diffusion of the As interstitial or interstitialcy along the Σ5 (001) twist grain boundary in diamond-cubic Si, charge 0
functional: DFT (PBEsol)
remark: not checked against measurements
segregation energy relative to the same defect in bulk Si (negative = favorable): -1.75 eV